At the r²SCAN level, CeTh₇ (space group Fm-3m) shows a net magnetic moment μ of 0.08 Bohr magnetons per atom.
According to r²SCAN, LiSr₂F₄ (space group P-3m1) has a net magnetic moment μ of 0.00 Bohr magnetons per atom.
At the r²SCAN level, CoMn₂NbO₆ (space group R3) shows a net magnetic moment μ of 0.60 Bohr magnetons per atom.
At the GGA-PBE level, EuMg (space group Pm-3m) shows a net magnetic moment μ of 0.00 Bohr magnetons per atom.
According to r²SCAN+rVV10, cesium calcium chloride (CsCaCl₃) (space group R-3) has a net magnetic moment μ of 0.00 Bohr magnetons per atom.
At the r²SCAN level, Fe₃Te (space group Pmmn) (remark: the magnetic order is undecided) shows a net magnetic moment μ of 2.05 Bohr magnetons per atom.
According to r²SCAN+U, calcium zirconium borate (CaZr(BO₃)₂) (space group R-3) has a net magnetic moment μ of 0.00 Bohr magnetons per atom.
At the r²SCAN level, WNi₂Ir (space group Cmcm) shows a net magnetic moment μ of 0.00 Bohr magnetons per atom.